Calculated properties

| Compound | Case | Functional | Remark | Result |
|---|---|---|---|---|
| clean W(110) | inhibitor layer of trichloro(propyl)silane (bound by Si(nPr)Cl3 → SiC3H7* + 3 Cl*), surface cell area 1.48 nm² | optB88-vdW//r²SCAN+rVV10 | r2SCAN+rVV10 missed its lab check on layers' densities and losses | saturation density of molecules, until sites are exhausted or further molecules bind over 0.9 eV more weakly than the first 1.3 molecules per nm² |
| amorphous WO3 with 4.1 OH per nm² (a model of tungsten's native oxide) | inhibitor layer of butylphosphonic acid (bound by BuPO3H2 + OH* → PC4H10O3* + H2O), 1.46 nm² cell | ωB97M-V//r²SCAN+rVV10 | r2SCAN+rVV10 missed its lab check on layers' densities and losses; one more molecule would fit; one patch of a glass that a learned potential made | saturation density of molecules, until sites are exhausted or further molecules bind over 0.6 eV more weakly than the first 2.0 molecules per nm² |
| a-Al2O3 with 7.2 F/nm² | inhibitor layer of (dimethylamino)trimethylsilane (bound by SiMe3(NMe2) → SiMe3(NMe2)*), surface cell area 1.11 nm² | rev-vdW-DF2//r²SCAN+rVV10 | r2SCAN+rVV10 missed its lab check on layers' densities and losses; one more molecule would fit; one patch of a glass that a learned potential made; the slab has a lower form | saturation density of molecules, until sites are exhausted or further molecules bind over 0.5 eV more weakly than the first 0.9 molecules per nm² |
| methylated a-SiO2 (SiOCH model) with 2.8 Si-CH3 and 1.4 OH per nm² | inhibitor layer of octylphosphonic acid (bound by OctPO3H2 + OH* → PC8H18O3* + H2O), surface cell area 1.45 nm² | HSE06-D3(BJ)//r²SCAN+rVV10 | r2SCAN+rVV10 missed its lab check on layers' densities and losses; another form might fill its gaps; one patch of a glass that a learned potential made; the slab may have a lower form | saturation density of molecules, until sites are exhausted or further molecules bind over 0.7 eV more weakly than the first 0.7 molecules per nm² |
| amorphous HfO2 with 6.7 OH per nm² | inhibitor layer of ethanol (bound by EtOH + OH* → C2H5O* + H2O), 1.19 nm² cell | r²SCAN+rVV10 | this method missed its lab check on layers' densities and losses; one patch of a glass that a learned potential made | saturation density of molecules, until sites are exhausted or further molecules bind over 0.7 eV more weakly than the first 5.9 molecules per nm² |
| amorphous Si3N4 with surface densities of 4.3 NH2 and 4.3 NH per nm² | inhibitor layer of pyrrole (bound by pyrrole → C4H4N* + H*, opening a bond of the surface), surface cell area 1.16 nm² | ωB97M-V//r²SCAN+rVV10 | r2SCAN+rVV10 missed its lab check on layers' densities and losses; one more molecule would fit; one patch of a glass that a learned potential made; sensitive to the site; the slab has a lower form; this layer may not form | saturation density of molecules, until sites are exhausted or further molecules bind over 1.4 eV more weakly than the first 1.7 molecules per nm² |
| bare Mo(110) | inhibitor layer of acetic acid (bound by AcOH → C2H3O* + O* + ½ H2), 1.54 nm² cell | rev-vdW-DF2//r²SCAN+rVV10 | r2SCAN+rVV10 missed its lab check on layers' densities and losses; the first product reacted further | saturation density of molecules, until sites are exhausted or further molecules bind over 1.7 eV more weakly than the first 3.9 molecules per nm² |
| clean Cu(110) | inhibitor layer of (dimethylamino)trimethylsilane (bound by SiMe3(NMe2) → SiC5H14N* + ½ H2), surface cell area 1.08 nm² | rev-vdW-DF2//r²SCAN+rVV10 | r2SCAN+rVV10 missed its lab check on layers' densities and losses | saturation density of molecules, until sites are exhausted or further molecules bind over 0.5 eV more weakly than the first 1.9 molecules per nm² |
| amorphous MoO3, OH coverage 4.1 nm⁻² (native MoOx model) | inhibitor layer of butylphosphonic acid (bound by BuPO3H2 + OH* → PC4H10O3* + H2O), surface cell area 1.46 nm² | ωB97M-V//r²SCAN+rVV10 | r2SCAN+rVV10 missed its lab check on layers' densities and losses; one patch of a glass that a learned potential made; sensitive to the site; some protons have moved | saturation density of molecules, until sites are exhausted or further molecules bind over 0.5 eV more weakly than the first 3.4 molecules per nm² |
| amorphous TiO2 film surface with an areal OH density of 4.1/nm² | inhibitor layer of acetic acid (bound by AcOH + OH* → C2H3O2* + H2O), surface cell area 1.46 nm² | r²SCAN+rVV10 | this method missed its lab check on layers' densities and losses; one patch of a glass that a learned potential made | saturation density of molecules, until sites are exhausted or further molecules bind over 1.0 eV more weakly than the first 4.1 molecules per nm² |
| bare TiN(100) | inhibitor layer of dichlorodimethylsilane (bound by SiMe2Cl2 → SiC2H6Cl* + Cl*), 1.78 nm² cell | r²SCAN+rVV10 | this method missed its lab check on layers' densities and losses; its electronic state is in doubt | saturation density of molecules, until sites are exhausted or further molecules bind over 0.5 eV more weakly than the first 1.7 molecules per nm² |
| clean Ru(0001) | inhibitor layer of methoxytrimethylsilane (bound by SiMe3(OMe) → SiC4H11O* + ½ H2), surface cell area 1.57 nm² | RPBE//r²SCAN+rVV10 | r2SCAN+rVV10 missed its lab check on layers' densities and losses; a molecule has in effect broken | saturation density of molecules, until sites are exhausted or further molecules bind over 0.9 eV more weakly than the first 1.9 molecules per nm² |